Calculated properties

* LaSeSrTe (11-20) (space group R3m), thickness t = 6.6 Å: DFT-r2SCAN surface formation energy 0.76 J m⁻²
* CsAgO (space group I4/mmm), Pb substituting for Ag, 1 in 12: DFT-HSE06 a 10.51 Å, c lattice constant 6.166 Å, doped-site bond distance d_avg, averaged over the 2 nearest neighbours 2.180 Å, lattice volume change on a per-atom basis 1.989 %
* KTe₄Y (space group P4/nbm): DFT (LDA) largest normal-mode wavenumber at the simulation cell's Brillouin-zone center 170.5 cm-1
* Al₄CuInO₈ (space group F-43m), neutral missing Al atom, supercell size: 28 atoms, reference: pure elements: DFT-PBEsol formation energy E_f 7.57 eV
* Ge₃Ti₄W (space group I4/mcm): r2SCAN+SOC (remark: doubtful: it includes the strain energy of another functional's geometry) E_f -0.63 eV atom⁻¹
* ClRhTe, neutral missing Rh atom in a sheet, supercell size: 36 atoms, reference: pure elements: MACE-MPA-0 (machine-learned potential) formation energy E_f 1.07 eV
* Sc3Pt2 (space group P-3m1), (10-10) surface, 3.9 Å film: SCAN+rVV10 (remark: doubtful: it includes the strain energy of another functional's geometry) surface formation energy 2.03 J m⁻²
* AuCa₅Zn₄ (1 1 0) (space group P4/mmm), thickness t = 10.2 Å: DFT-PBEsol WF 3.02 eV
* AlCaPtSr (11-20) (space group R3m), thickness t = 8.6 Å: DFT-HSE06 WF 3.20 eV
* PtRh₂Ru (1 0 0) (space group I-4m2), thickness t = 9.5 Å: HSE03 (remark: doubtful: it includes the strain energy of another functional's geometry) surface formation energy 2.72 J m⁻²
* Ga₁₂Sc₃Zr (space group P4/mmm), neutral missing Sc atom (site 1 of 2), supercell size: 32 atoms, reference: pure elements: PET-OMAD-S (machine-learned potential) formation energy E_f 2.44 eV
* Mo₂O₈W, neutral W antisite on the Mo site in a sheet, 33-atom host supercell: DFT-PBEsol (remark: doubtful) WF 5.75 eV